Simulation summary

r²SCAN on r²SCAN+rVV10 geometries predicts that a C atom (in C2H6In; bonded to 3 H and In; one of 2 alike) of reacted InMe3 (split into C2H6BrIn (with Br from the slab, with no bond to the surface) and CH3 (on Si)) on Br/Si(100)-(2×1) (1 ML, one Br per dimer atom) (0.85 nm⁻² coverage) (remark: other products may be lower) has a ground-state Bader charge of C of -0.39 e, a Bader charge of C with the core hole (hole charge included) of -1.20 e, an increase in the adsorbate's Bader electron population with the core hole (an overestimate of the charge transfer) of 0.19 and an initial-state C 1s CLS range over like atoms (max − min) of 0.05 eV.

ωB97M-V/SMD//B3LYP-D4 gives the aqueous cleavage of the Si-Ge bond of Si(OH)-Ge at a corner of a ten-atom cage cut from silicon and capped with H, as on a (111) face, with Si elsewhere (a cluster model of SiGe) by HF2⁻ (with 3 extra explicit water molecules and 1 M etchant, via an associative route) (remark: this method missed its lab check) a Gibbs free energy of the reactant complex relative to the separated reactants at 25 °C of 17.5 kJ mol⁻¹, a G_rel of the 1st TS (forming Si–F bond, 25 °C, zero at separated reactants) of 43.9 kJ mol⁻¹, a free energy of intermediate 1 (adduct) at 25 °C with respect to the separated reactants of 32.5 kJ mol⁻¹, a Gibbs free energy change at 25 °C from the separated reactants to the second intermediate, with the bond broken and a new group bonded to the central atom of 33.4 kJ mol⁻¹, a ΔG‡ for H transfer via TS3 measured from the separated reactants at 25 °C of 48.5 kJ mol⁻¹ and a relative free energy of the product complex (PC) at 25 °C, with the sum of the isolated reactants set to zero of -39.2 kJ mol⁻¹.

rev-vdW-DF2//r²SCAN+rVV10 gives the removal of one surface atom as InCl3(g) on In0.5Ga0.5As(110) + 2.7 Cl/nm² (adsorbed on the bare surface) (1.46 nm² surface cell) (remark: not checked against measurements; a rebuilt layer, which a real surface needn't reach; an upper bound; the alloy is an ordered stand-in) an energy cost of removal at the easiest site found, with any ligands abstracted from the surface of 2.70 eV.

PBE0-D3(BJ)/SMD//B3LYP-D4 predicts that the wet-etch step in which aqueous HF2⁻ and NH4⁺ together break the Si-O bond of the SiO2 model Si(OSiH3)(OH)2-OH (microsolvated by 3 additional H2O, c(preassociated etchant) = 1 mol/L, associative path) (remark: this method missed its lab check) has a Δ‡G at 25 °C (greatest increase from the reactants or any preceding local minimum) of 44.1 kJ mol⁻¹ and a decadic logarithm of the Eyring–Polanyi rate per bond in s⁻¹ at 25 °C with the pre-formed etchant complex at 1 mol dm⁻³ of 5.1.

transition-state theory on RPBE with r²SCAN+rVV10's prefactor gives a single Sb adatom at a close-packed step of Pt(100) (remark: the same calculation in r2SCAN+rVV10 missed its lab check on barriers) a hop-over (roll-over) step-descent rate per path at 25 °C of 6.1e-07 s⁻¹, a hop-over (roll-over) step-descent rate per path at 100 °C of 0.0034 s⁻¹, a hop-over (roll-over) step-descent rate per path at 250 °C of 62 s⁻¹ and a hop-over (roll-over) step-descent rate per path at 400 °C of 14000 s⁻¹.

LAK on r²SCAN geometries gives an O atom (bonded to 1 In, 1 Ga and 1 Zn at 1.81 to 2.08 Å) in amorphous oxide with a metal composition of In:Ga:Zn = 3:1:1 (quenched, defect-free, sample ID 6) (remark: such values missed their lab check; a learned potential made the glass) a ¹⁷O QCC (C_Q) of 4.12 MHz.

rev-vdW-DF2//r²SCAN+rVV10 predicts that the etch step *NH + HBr(g) → Br (held as an anion, near the surface but with no covalent bond to it) + *NH-H (HBr splitting its H-Br bond) on GaN(10-10), with one NH2 on each top Ga and one H on each top N (0.99 nm² cell) (remark: not checked against measurements; a barrierless path may exist; a higher saddle may lie on the way; a lower path may exist; the saddle covers only a later part of the step; the saddle covers only part of the step; the saddle may be that of another motion) has an activation energy Ea of the reverse reaction from an intermediate of 2.15 eV.

HISS predicts that a Si interstitial (Si_i) in 3C-SiC (total spin moment of 1 μB in the +3 charge state and 2 μB in the +2 charge state) (remark: the spin is unsure; depends on the cell's size; such values missed their lab check) has a Franck–Condon shift dFC in charge state +3, from the geometry of charge state +2 of 0.14 eV, a S (q = +3, from the q = +2 geometry) of 1.6, an effective harmonic phonon energy of the q = +3 potential energy curve in the +3/+2 configuration coordinate diagram of 65 meV, a Franck–Condon shift dFC in charge state +2, from the geometry of charge state +3 of 0.13 eV, a S (q = +2, from the q = +3 geometry) of 1.5 and an effective harmonic phonon energy of the q = +2 potential energy curve in the +3/+2 configuration coordinate diagram of 56 meV.